{"compound": "rock-salt ZrC", "space_group": "Fm-3m", "method": "DFT-r2SCAN", "surface energy weighted by Wulff facet area fractions [J/m2]": 1.71, "Wulff area ratio A_{hkl}/A_total for the dominant form [%]": 100, "flatness of the Wulff polyhedron": 1, "elongation of the equilibrium crystal shape": 1, "sphericity (Wulff construction)": 0.81, "E_form (5 nm NP) [eV per atom]": -0.794, "measured": "mean surface energy = 0.9 J/m²"}
{"compound": "Li2Sc2Hf3N6", "space_group": "R-3m", "method": "DFT-r2SCAN", "surface energy weighted by Wulff facet area fractions [J/m2]": 0.81, "Wulff area ratio A_{hkl}/A_total for the dominant form [%]": 62, "flatness of the Wulff polyhedron": 3.77, "elongation of the equilibrium crystal shape": 1, "sphericity (Wulff construction)": 0.65, "E_form (5 nm NP) [eV per atom]": -1.714}
{"compound": "Ta4AsS", "space_group": "P4mm", "method": "DFT-r2SCAN", "surface energy weighted by Wulff facet area fractions [J/m2]": 0.51, "Wulff area ratio A_{hkl}/A_total for the dominant form [%]": 81, "flatness of the Wulff polyhedron": 8.05, "elongation of the equilibrium crystal shape": 1, "sphericity (Wulff construction)": 0.49}
{"compound": "barium bismuth oxide", "space_group": "Pnnm", "method": "DFT-r2SCAN", "remark": "with most of the surface rearranged", "surface energy weighted by Wulff facet area fractions [J/m2]": 0.45, "Wulff area ratio A_{hkl}/A_total for the dominant form [%]": 53, "flatness of the Wulff polyhedron": 1.09, "elongation of the equilibrium crystal shape": 1.01, "sphericity (Wulff construction)": 0.86, "E_form (5 nm NP) [eV per atom]": -1.856}